First-principles data

compound; space group; theory; calculated band gap [eV]
C6H10N4O4; P-1; HSE06; 3.1